Simulation summary

Calculations on an O atom (bonded to 1 In, 1 Ga and 1 Zn; 2.89 Å from the defect) at an O vacancy (charge +2; the missing O was bonded to 1 In, 1 Ga and 1 Zn; nearest metals In at 2.2 Å, Ga at 2.4 Å, Zn at 2.7 Å, Zn at 2.8 Å and In at 3.2 Å) in non-crystalline InGaZnO₄ with DFT (r2SCAN) (remark: such values missed their lab check; a learned potential made the glass) yield a C_Q(¹⁷O) of 3.91 MHz and a η (EFG) of 0.51.
With HSE06 on r2SCAN geometries, we obtain for an O atom (bonded to 1 In and 3 Zn; 3.55 Å from the defect) at interstitial H (charge +1; as a hydroxyl; nearest metals Zn at 2.4 Å, In at 2.7 Å, In at 2.7 Å, Zn at 2.8 Å and In at 2.9 Å) in amorphous InZnO_x (In/Zn = 2/1) (remark: such values missed their lab check; a learned potential made the glass; includes a lasting rearrangement of the glass) a C_Q(¹⁷O) of 2.06 MHz.
Calculations on an O atom (bonded to 1 In, 2 Ga and 1 Zn; to 1 In and 2 Ga without the defect; 3.40 Å from the defect) at an O vacancy holding one H (charge -1; as H on metal; the missing O was bonded to 1 In, 1 Ga and 2 Zn; nearest metals Zn at 2.1 Å, In at 2.3 Å, Zn at 2.3 Å, Ga at 2.5 Å and Ga at 3.4 Å) in amorphous In-Ga-Zn oxide (In:Ga:Zn = 1:1:2) with HSE06 on r2SCAN geometries (remark: such values missed their lab check; a learned potential made the glass; metals trap two of the electrons, and in HSE06 such forms are almost never as stable as charge +1; includes a lasting rearrangement of the glass) yield a C_Q(¹⁷O) of 2.01 MHz.
Calculations on an O atom (bonded to 2 Ga and 2 Zn at 1.91 to 2.25 Å) in amorphous Ga-Zn oxide (Ga:Zn = 1:1) (defect-free, quenched sample 2) with HSE06 on r2SCAN geometries (remark: such values missed their lab check; a learned potential made the glass) yield a C_Q(¹⁷O) of 2.50 MHz.
Calculations on an O atom (bonded to 4 Ga; 2.88 Å from the defect) at an O vacancy holding two H (charge +2; as one H on metal and a hydroxyl; the missing O was bonded to 3 Ga; nearest metals Ga at 1.8 Å, Ga at 1.9 Å, Ga at 2.4 Å, Ga at 3.1 Å and Ga at 3.5 Å) in non-crystalline Ga₂O₃ with HSE06 on r2SCAN geometries (remark: such values missed their lab check; a learned potential made the glass) yield a C_Q(¹⁷O) of -1.91 MHz.
Calculations on an O atom (bonded to 2 In and 2 Ga at 1.90 to 2.34 Å) in amorphous indium gallium zinc oxide with an atomic ratio of In:Ga:Zn = 4:2:3 (undefected host, quenched structure no. 4) with LAK on r2SCAN geometries (remark: such values missed their lab check; a learned potential made the glass) yield a C_Q(¹⁷O) of 3.25 MHz.
With HSE06 on r2SCAN geometries, we obtain for an O atom (bonded to 1 In and 2 Zn at 1.88 to 2.04 Å) in amorphous In-Ga-Zn oxide (In:Ga:Zn = 3:1:2) (defect-free, quenched sample 5) (remark: such values missed their lab check; a learned potential made the glass) a C_Q(¹⁷O) of 4.22 MHz.
Calculations on an O atom (bonded to 2 Ga and 2 Zn; 2.92 Å from the defect) at an O vacancy (charge 0; the missing O was bonded to 2 Ga and 1 Zn; nearest metals Zn at 1.5 Å, Ga at 1.6 Å, Ga at 2.3 Å, Ga at 2.5 Å and Ga at 3.4 Å) in amorphous indium gallium zinc oxide with an atomic ratio of In:Ga:Zn = 2:1:1 with HSE06 on r2SCAN geometries (remark: such values missed their lab check; a learned potential made the glass; the sign means little, as η is near 1) yield a C_Q(¹⁷O) of 2.34 MHz.